DFT results

crystal	symmetry	case	theory	result
AgAsS	Pnma	-	r2SCAN	lattice parameter a 12.02 Å; b lattice parameter 3.874 Å; c 6.042 Å
AuRu<sub>2</sub>La<sub>5</sub>	Fmmm	Ni-for-Ru substitution, sublattice concentration 1/8	r2SCAN	lattice parameter a 11.10 Å; b lattice parameter 11.20 Å; c 14.14 Å; doped-site bond distance d<sub>avg</sub>, averaged over the 9 nearest neighbours 3.025 Å; change in cell volume per atom -0.259 %